Simulation summary

triiron silicide (space group Fm-3m, cubic), (110)-oriented surface, film 3.9 angstroms in thickness by BLYP → net magnetic moment 1.65 μB/atom
CsRb2Ga9 (space group I-4m2) by PET-OMat-S (machine-learned potential) → elastic Debye temperature 224.6 K
Ga2AlAs3 (space group I-4m2, tetragonal), (100)-oriented surface, film 8.1 angstroms in thickness by DFT-LDA → theoretical band gap 0.99 eV
PdNiSi2 (space group P2_1/m, monoclinic), (010)-oriented surface, film 8.5 angstroms in thickness by GGA-PBEsol → surface energy 1.84 J/m2